{"compound": "BCoFe", "space_group": "Fmmm", "method": "GGA-PBEsol", "electron spin polarization in an energy window around EF [%]": -19.93, "maximum local spin moment [μ_B]": 1.770}
{"compound": "Co4Fe", "space_group": "I4/mmm", "system": "(110) face, film thickness 3.5 Å", "method": "GGA-PBE", "electron spin polarization in an energy window around EF [%]": -74.01, "maximum local spin moment [μ_B]": 2.882}
{"compound": "AuCoFe2", "space_group": "Pmmm", "system": "(110) face, film thickness 6.5 Å", "method": "LDA", "remark": "doubtful", "electron spin polarization in an energy window around EF [%]": -65.14}
{"compound": "CoFe2Ni2", "space_group": "Cm", "system": "manganese substitutional on iron (MnFe) (next to 2 Co, 4 Fe and 6 Ni), 7.14% Mn-doped", "method": "GGA-PBE", "electron spin polarization in an energy window around EF [%]": -50.92, "total spin moment per cell [μ_B]": 57.61, "maximum local spin moment [μ_B]": 2.970}
{"compound": "Br2Cr2ISb", "space_group": "Pmm2", "system": "two-dimensional (2D) nanosheet, 2-layer", "method": "rev-vdW-DF2", "electron spin polarization in an energy window around EF [%]": 84.57, "maximum local spin moment [μ_B]": 3.396}
{"compound": "Cu3Au-type MnPt3", "system": "(111) face, film thickness 8.9 Å", "method": "r²SCAN+rVV10", "electron spin polarization in an energy window around EF [%]": -8.93, "maximum local spin moment [μ_B]": 4.191}
{"compound": "Al3N8V3", "space_group": "P-6", "system": "carbon substitutional on nitrogen (C_{N}) (next to 3 V), 12.5% C-doped", "method": "r²SCAN", "electron spin polarization in an energy window around EF [%]": 9.94}
{"compound": "AgAl2Co", "space_group": "P4/mmm", "system": "(110) face, film thickness 4.0 Å", "method": "LDA", "remark": "doubtful", "electron spin polarization in an energy window around EF [%]": -5.57}
{"compound": "NiTi2", "space_group": "Fm-3m", "system": "neutral B interstitial, 24-atom cell", "method": "GGA-PBEsol", "electron spin polarization in an energy window around EF [%]": 4.22}
{"compound": "Co3Ti", "system": "(111)-oriented film, thickness t ≈ 8 Å", "method": "GGA-PBEsol", "remark": "doubtful", "electron spin polarization in an energy window around EF [%]": -52.35}
{"compound": "L12 FePt3", "space_group": "Pm-3m", "system": "(111) face, film thickness 8.9 Å", "method": "GGA-PBEsol", "remark": "not the ground state", "electron spin polarization in an energy window around EF [%]": -20.56, "maximum local spin moment [μ_B]": 3.201}
{"compound": "awaruite (FeNi3)", "system": "(111) face, film thickness 8.1 Å", "method": "GGA-PBEsol", "remark": "doubtful", "electron spin polarization in an energy window around EF [%]": -64.86}
{"compound": "Al2CoCu", "space_group": "P4/mmm", "system": "(110) face, film thickness 10.2 Å", "method": "vdW-DF-cx", "remark": "doubtful", "electron spin polarization in an energy window around EF [%]": -18.26}
{"compound": "Se4SnV", "space_group": "C2/m", "system": "two-dimensional (2D) nanosheet, 2-layer", "method": "LDA", "remark": "doubtful", "electron spin polarization in an energy window around EF [%]": 1.15}
{"compound": "ZrCr3Al2C2", "space_group": "P3m1", "system": "Mn substituting for Cr (site 1 of 3), 1 in 12", "method": "GGA-PBEsol", "electron spin polarization in an energy window around EF [%]": 7.41}
{"compound": "Cu2MnSn", "space_group": "Cmcm", "system": "(001) face, film thickness 4.3 Å", "method": "GGA-PBEsol", "remark": "doubtful", "electron spin polarization in an energy window around EF [%]": 4.67}
{"compound": "CoNi", "space_group": "R-3m", "system": "(11-20) face, film thickness 4.9 Å", "method": "r²SCAN+rVV10", "remark": "doubtful", "electron spin polarization in an energy window around EF [%]": -73.03}
{"compound": "rock salt NiO", "method": "GGA-PBEsol", "remark": "not the ground state; doubtful", "electron spin polarization in an energy window around EF [%]": -13.31, "maximum local spin moment [μ_B]": 0.415, "experimental value": "ordered moment 2 μB (rock salt, for Ni)"}
{"compound": "CoFe", "space_group": "R-3m", "system": "(10-10) face, film thickness 5.0 Å", "method": "GGA-PBEsol", "electron spin polarization in an energy window around EF [%]": -66.13, "maximum local spin moment [μ_B]": 2.791}
{"compound": "As2CrO6", "space_group": "P-31m", "method": "GGA-PBEsol", "remark": "doubtful", "electron spin polarization in an energy window around EF [%]": 46.56, "maximum local spin moment [μ_B]": 3.386}
{"compound": "Mn6Ni16Ge7", "space_group": "Fm-3m", "method": "GGA-PBEsol", "remark": "doubtful: the average over energy may be far from the value at the Fermi level itself, and can even change the other way", "electron spin polarization in an energy window around EF [%]": -11.89}
{"compound": "Ag2IrPt", "space_group": "Pmm2", "method": "GGA-PBEsol", "electron spin polarization in an energy window around EF [%]": -4.32, "maximum local spin moment [μ_B]": 0.164}
{"compound": "CrMo2N4Nb", "space_group": "P-6m2", "system": "iron substitutional on chromium (FeCr), site fraction 1/4", "method": "GGA-PBEsol", "remark": "doubtful", "electron spin polarization in an energy window around EF [%]": 11.58}
{"compound": "hexagonal BaCoO3", "system": "strontium substitutional on barium (SrBa), 25% Sr-doped", "method": "r²SCAN", "electron spin polarization in an energy window around EF [%]": -93.74, "total spin moment per cell [μ_B]": 4, "maximum local spin moment [μ_B]": 0.805}
{"compound": "Co3Cu", "space_group": "Pm-3m", "system": "(111) surface, 4.1 Å film", "method": "PW91", "remark": "doubtful", "electron spin polarization in an energy window around EF [%]": -57.38}
{"compound": "half-Heusler CoMnSb", "method": "GGA-PBEsol", "remark": "doubtful: the average over energy may be far from the value at the Fermi level itself, and can even change the other way", "electron spin polarization in an energy window around EF [%]": 69.08}
{"compound": "WVS4", "space_group": "P-6m2", "system": "neutral V interstitial, 24-atom cell", "method": "rev-vdW-DF2", "electron spin polarization in an energy window around EF [%]": 2.02, "total spin moment per cell [μ_B]": 1.829, "maximum local spin moment [μ_B]": 1.652}